ScTi2O5 in Cc was studied in r2SCAN+U, where its energy separation between the spin-up and spin-down valence band maxima equals 3.04 eV and its onset of opposite-spin states above the bottom of the conduction band equals 0.10 eV.

RaIrF6 in R-3 was studied in DFT (r2SCAN), where its energy separation between the spin-up and spin-down valence band maxima equals 0.26 eV and its onset of opposite-spin states above the bottom of the conduction band equals 2.55 eV.

Within r2SCAN+U+rVV10, RbCuAsCl$_{6}$ in C2, monoclinic is found to have an energy separation between the spin-up and spin-down valence band maxima of 0.05 eV and an onset of opposite-spin states above the bottom of the conduction band of 2.72 eV.

CoMnFe(PO$_{4}$)$_{3}$ in Pm, monoclinic was studied in r2SCAN+U, where its energy separation between the spin-up and spin-down valence band maxima equals 0.02 eV and its onset of opposite-spin states above the bottom of the conduction band equals 0.13 eV.